Computed values

Formula & Case & Method & Remark & Result \\
\hline
pristine Ru(10-10) & reaction MoO2Cl2 → MoOCl2* + O*, supercell area 0.92 nm², p$_{gas}$ = 10 Pa & transition-state theory on r2SCAN+rVV10 & this method missed its lab check on sticking probabilities; a higher saddle may lie on the way; r2SCAN+rVV10's magnetism here may be an artefact; with estimated vibrations & lg(A/s⁻¹) for the forward reaction of the adsorbed reactant, T = 250 °C 13.4; log10 of the surface reaction rate constant relative to the adsorbed state, k in s⁻¹, T = 250 °C 6.5 \\
pristine W(110) & reaction Mo(CO)6 → Mo(CO)5* + CO* at a full inhibitor layer of hexanethiol (bound by HexSH → C6H13S* + ½ H2; 6.1 per nm²), supercell area 1.48 nm², p$_{gas}$ = 10 Pa & transition-state theory on r2SCAN+rVV10 & not checked against measurements; from a constrained structure, not a true saddle; other bonds change too; the inhibitors move aside, over an unknown barrier; the top may be a constrained point on the way into the layer; with estimated vibrations & lg(A/s⁻¹) for the forward reaction of the adsorbed reactant, T = 250 °C 10.0; log10 of the surface reaction rate constant relative to the adsorbed state, k in s⁻¹, T = 250 °C -15.3 \\
pristine TiN(100) & reaction Ru(C6H6)(chd) → Ru(chd)* + C6H6* (Ru(C6H6)(chd) = (benzene)(1,3-cyclohexadiene)ruthenium) at a full inhibitor layer of aniline (bound by aniline → C6H6N* + ½ H2; 4.5 per nm²), supercell area 1.78 nm², p$_{gas}$ = 10 Pa & transition-state theory on r2SCAN+rVV10 & not checked against measurements; a structure isn't fully relaxed; from a constrained structure, not a true saddle; with estimated vibrations & lg(A/s⁻¹) for the forward reaction of the adsorbed reactant, T = 250 °C 13.0; log10 of the surface reaction rate constant relative to the adsorbed state, k in s⁻¹, T = 250 °C -50.3 \\
amorphous SiO2 with 4.1 OH per nm² & reaction [C11H19O2]* + Ru(EtCp)2 → EtCp* + [C11H19O2]Ru(EtCp)* (Ru(EtCp)2 = bis(ethylcyclopentadienyl)ruthenium) at a full inhibitor layer of 2,2,6,6-tetramethyl-3,5-heptanedione (enol) (bound by Hthd + OH* → C11H19O2* + H2O; 1.4 per nm²), less one molecule per cell,, 1.45 nm² cell, gas at 10 Pa & transition-state theory on r2SCAN+rVV10 & not checked against measurements; from a constrained structure, not a true saddle; one patch of a glass that a learned potential made; the slab has a lower form; with estimated vibrations & lg(A/s⁻¹) for the forward reaction of the adsorbed reactant, T = 250 °C 13.2; log10 of the surface reaction rate constant relative to the adsorbed state, k in s⁻¹, T = 250 °C -48.4 \\
pristine Cu(111) & reaction MoO2Br2 → MoO2Br* + Br*, supercell area 0.88 nm², p$_{gas}$ = 10 Pa & transition-state theory on r2SCAN+rVV10 & this method missed its lab check on sticking probabilities; a structure isn't fully relaxed; an unconfirmed saddle; with estimated vibrations & lg(A/s⁻¹) for the forward reaction of the adsorbed reactant, T = 250 °C 12.3; log10 of the surface reaction rate constant relative to the adsorbed state, k in s⁻¹, T = 250 °C 12.6; log10 of the back-reaction rate constant in s⁻¹ at 250 °C 8.1; log10 of the forward rate per site in s⁻¹ at 250 °C, ignoring the reverse reaction 4.1 \\
amorphous Si3N4 with 4.3 NH2 and 4.3 NH per nm² & reaction [C2H2N3]* + Hf(NMe2)4 → NMe2* + [C2H2N3]Hf(NMe2)3 (Hf(NMe2)4 = tetrakis(dimethylamido)hafnium) at a full inhibitor layer of 1,2,4-triazole (bound by triazole + NH2* → C2H2N3* + NH3; 3.4 per nm²), 1.16 nm² cell, gas at 10 Pa & transition-state theory on r2SCAN+rVV10 & not checked against measurements; its edge-sharing tetrahedra may be unusually reactive; one patch of a glass that a learned potential made; the slab has a lower form; with estimated vibrations & lg(A/s⁻¹) for the forward reaction of the adsorbed reactant, T = 250 °C 13.1; log10 of the surface reaction rate constant relative to the adsorbed state, k in s⁻¹, T = 250 °C -4.1 \\
(-111) facet of monoclinic HfO$_{2}$ bearing 2.3 terminal and 2.3 bridging hydroxyl (OH) groups per square nanometer & reaction HfCl4 → HfCl3* + Cl*, supercell area 1.31 nm², p$_{gas}$ = 10 Pa & transition-state theory on r2SCAN+rVV10 & this method missed its lab check on sticking probabilities; a higher saddle may lie on the way; other bonds change too & lg(A/s⁻¹) for the forward reaction of the adsorbed reactant, T = 250 °C 12.4; log10 of the surface reaction rate constant relative to the adsorbed state, k in s⁻¹, T = 250 °C 8.8 \\
amorphous Al2O3 with 7.2 OH per nm² & reaction AlMe3 → AlMe2* + Me* (AlMe3 = trimethylaluminium) at a full inhibitor layer of bis(dimethylamino)dimethylsilane (bound by SiMe2(NMe2)2 + H* → SiC4H12N* + C2H7N; 1.8 per nm²), 1.11 nm² cell, gas at 10 Pa & transition-state theory on r2SCAN+rVV10 & not checked against measurements; from a constrained structure, not a true saddle; one patch of a glass that a learned potential made; the slab has a lower form; the true top may be higher; with estimated vibrations & lg(A/s⁻¹) for the forward reaction of the adsorbed reactant, T = 250 °C 13.1; log10 of the surface reaction rate constant relative to the adsorbed state, k in s⁻¹, T = 250 °C -1.9 \\